DFT results

CrN2W (Cm, monoclinic), Ti-on-W substitution (TiW), 1 out of 8 | PBEsol+DMFT | largest lasting moment of a d shell in the paramagnet: 2.452 μB | largest instantaneous moment of a d shell: 2.832 μB
GaRh2V (I4/mmm, tetragonal) | PBEsol+DMFT | largest lasting moment of a d shell in the paramagnet: 0.567 μB | largest instantaneous moment of a d shell: 1.871 μB
HfNbTa (P4/nmm, tetragonal) | PBEsol+DMFT | largest lasting moment of a d shell in the paramagnet: 0.097 μB | largest instantaneous moment of a d shell: 1.734 μB | mass enhancement of the quasiparticles: 1.034
Nb2Te (P4/nmm, tetragonal) | PBEsol+DMFT | largest lasting moment of a d shell in the paramagnet: 0.130 μB | largest instantaneous moment of a d shell: 1.756 μB | mass enhancement of the quasiparticles: 1.113
Ni3Cu3Al2 (P3m1) | PBEsol+DMFT | largest lasting moment of a d shell in the paramagnet: 0.335 μB | largest instantaneous moment of a d shell: 1.029 μB
NiCuSn4 (P4/mmm), In substituting for Sn, 1 in 16 | PBEsol+DMFT | largest lasting moment of a d shell in the paramagnet: 0.050 μB | largest instantaneous moment of a d shell: 0.959 μB
BaF6MnZn (P312, trigonal), neutral F vacancy (VF), calculated in a cell of 27 atoms | PBEsol+DMFT | largest lasting moment of a d shell in the paramagnet: 4.923 μB | largest instantaneous moment of a d shell: 4.930 μB
(1 0 0) CoPTe surface (Pmn21, orthorhombic), slab thickness = 3.6 Å | PBEsol+DMFT | largest lasting moment of a d shell in the paramagnet: 0.269 μB | largest instantaneous moment of a d shell: 1.426 μB | mass enhancement of the quasiparticles: 1.343